tetragonal MgPd4Cu3 (P4/mmm)
functional: r2SCAN
Pd 4d orbital occupancy per atom: 9.6
mean energy of the filled palladium 4d states measured from the Fermi level: -2.69 eV
Cu 3d orbital occupancy per atom: 9.8
mean energy of the filled copper 3d states measured from the Fermi level: -2.07 eV

monoclinic U(C2O4)2·2H2O (C2/c)
functional: r²SCAN+rVV10
C 2p orbital occupancy per atom: 1.4
C 2p-band center vs. VBM (occupied states): -6.89 eV
O 2p orbital occupancy per atom: 4.6
O 2p-band center vs. VBM (occupied states): -4.93 eV